Simulation summary

niobium tantalum germanide NbTaGe in P4/nmm / PBEsol / formation enthalpy: -0.35 eV/atom